Mn4Ir2Co (space group R-3m) by PBEsol -> magnetization M 1.9 μ_B/atom
C16H28CuN2O2 (space group C2/c) by rVV10 -> magnetization M 0.0 μ_B/atom
BaGaMnPd (space group R3m) by WC -> magnetization M 0.9 μ_B/atom
CdMnSe2 (space group Cm), -1.6% biaxial strain in the (001) plane by PBE0 -> magnetization M 0.0 μ_B/atom
Cr2FeO8Sr (space group P-3m1) by optB88-vdW+U -> magnetization M 0.3 μ_B/atom
GaGdHg (space group P63/mmc), under uniaxial strain of +2% in the [1-100] direction, other dimensions fixed by PBEsol -> magnetization M 2.5 μ_B/atom
Fe3PdPtNi7 (space group Pmmm) by v2-sregTM -> magnetization M 1.2 μ_B/atom
Ag3Co3PtRh (space group P-4m2) by r2SCAN -> magnetization M 0.9 μ_B/atom
Mn3NP (space group Cmcm), ferromagnetic by r2SCAN -> magnetization M 1.7 μ_B/atom
CsMnO2 (space group Fd-3m) by r2SCAN -> magnetization M 1.0 μ_B/atom
AuDyPd4 (space group F-43m) by HSE06 -> magnetization M 0.7 μ_B/atom
Gd3Pb7 (space group Cmmm) by r2SCAN -> magnetization M 2.2 μ_B/atom
Fe2MnNi (space group Fm-3m), same cell size and shape as Fe2MnPt by LDA -> magnetization M 2.2 μ_B/atom
AsNpTe (space group P4/nmm), under uniaxial strain of +3% in the [001] direction, other dimensions fixed by PBEsol -> magnetization M 1.2 μ_B/atom
PtCo3Ga4 (space group R3), spins ferromagnetic by HSE06 -> magnetization M 0.5 μ_B/atom
RuCoAl2 (space group P4/mmm), on the lattice of FeCoAl2 by LDA+SOC -> magnetization M 0.0 μ_B/atom